According to DFT-r2SCAN, Fe₂TiV (#225) has a volume of 13 Å³/atom.